First-principles data

B2GP-PLYP-D3(BJ)//ωB97X-D3(BJ) run on ionizing collision of an electron with a free TeOF4 molecule producing TeF4 + O⁺ + 2e (remark: not checked against measurements) finished: thermochemical threshold energy at 0 K = 15.33 eV
CCSD(T)//ωB97X-D3(BJ) run on gas-phase ion-pair process e⁻ + SiCl2(NCO) → SiCl2⁺ + NCO⁻ + e⁻ (remark: not checked against measurements) finished: thermochemical threshold energy at 0 K = 9.18 eV